1. C3H5N3S (P21/c, #14): r2SCAN+rVV10 electron mass (along b) 3.9 m_e, electron mass (at 5° from a) 4.6 m_e, electron mass (at 5° from the normal to the ab plane) 6.6 m_e
2. CaAl2SiO4(OH)4 (I41/a): DFT (r2SCAN) electron mass (in the ab plane) 0.48 m_e, electron mass (along c) 0.54 m_e
3. C14H11DyN2O11 (P-1, #2): r2SCAN+rVV10 electron mass (at 22° from the normal to the ab plane) 3.2 m_e, electron mass (at 25° from [111]) 7.4 m_e, electron mass (at 17° from the normal to the bc plane) 12 m_e
4. AuInTe2 (P-1, #2): r2SCAN+rVV10 electron mass (at 16° from [11−1]) 0.13 m_e, electron mass (at 23° from a) 0.25 m_e, electron mass (at 9° from [111]) 0.56 m_e
5. Ba2CeCu2Se5 (C2/m, #12): r2SCAN+rVV10 electron mass (along b) 7.9 m_e
6. C2H7FeO8P (P21/c, #14): r2SCAN+U+rVV10 electron mass (at 5° from the normal to the bc plane) 8.7 m_e, electron mass (at 5° from c) 35 m_e
7. RbTlGeS3 (C2/m, #12): r2SCAN+rVV10 electron mass (along b) 0.79 m_e, electron mass (at 16° from a) 0.93 m_e, electron mass (at 16° from the normal to the ab plane) 2.4 m_e
8. TlTaOBr2Cl2 (C2, #5): r2SCAN+rVV10 electron mass (along c) 0.44 m_e, electron mass (along b) 1.2 m_e
9. C18H10N4 (C2/c, #15): r2SCAN+rVV10 electron mass (along c) 1.7 m_e, electron mass (along b) 2.6 m_e, electron mass (normal to the bc plane) 21 m_e
10. K3Na3VCl8 (R-3m): r2SCAN+U+rVV10 electron mass (in the ab plane) 1.7 m_e, electron mass (along c) 1.8 m_e
11. AuInSnS3 (Cmcm, #63): DFT (r2SCAN) electron mass (along a) 0.41 m_e, electron mass (along c) 0.52 m_e, electron mass (along b) 0.56 m_e
12. Sr3Ga2S6 (C2/c, #15): DFT (r2SCAN) electron mass (along b) 0.51 m_e, electron mass (at 19° from [101]) 0.78 m_e, electron mass (at 19° from [10−1]) 3.5 m_e
13. RbNi4(PO4)3 (Pnnm): r2SCAN+U electron mass (along c) 12 m_e, electron mass (along a) 25 m_e
14. KCrSnS4 (Pm, #6): DFT (r2SCAN) electron mass (along a) 0.41 m_e, electron mass (along b) 0.60 m_e, electron mass (normal to the ab plane) 4.7 m_e
15. Na2LiOCl (P4/mmm, #123): DFT (r2SCAN) electron mass (in the ab plane) 0.39 m_e, electron mass (along c) 0.54 m_e
16. Cs3AgTe2O8 (P-3m1, #164): DFT (r2SCAN) electron mass (in the ab plane) 0.46 m_e, electron mass (along c) 0.54 m_e
17. KMnP (P4/nmm, #129): DFT (r2SCAN) electron mass (in the ab plane) 1.6 m_e, electron mass (along c) 1.5 m_e
18. Rb6OTe2 (P-3m1, #164): r2SCAN+rVV10 electron mass (in the ab plane) 0.35 m_e, electron mass (along c) 0.31 m_e
19. Rb3U2NpTe6 (C2/m, #12): r2SCAN+rVV10 electron mass (along a) 0.38 m_e, electron mass (along b) 0.50 m_e, electron mass (normal to the ab plane) 2.3 m_e
20. NaScCrCl6 (C2/c, #15): r2SCAN+U+rVV10 electron mass (along b) 25 m_e, electron mass (at 9° from the normal to the bc plane) 41 m_e
21. NaOs2Br8 (P-1, #2): r2SCAN+rVV10 electron mass (at 5° from [101]) 5.6 m_e, electron mass (at 9° from the normal to the ac plane) 13 m_e, electron mass (at 13° from [10−1]) 14 m_e
22. K3NiO2 (P42/mnm): DFT (r2SCAN) electron mass (in the ab plane) 5.2 m_e, electron mass (along c) 13 m_e
23. Sr2NF (R3m, #160): DFT (r2SCAN) electron mass (in the ab plane) 0.34 m_e, electron mass (along c) 0.45 m_e
24. CH7N9 (P21/c, #14): r2SCAN+rVV10 electron mass (along b) 5.6 m_e, electron mass (at 3° from c) 9.9 m_e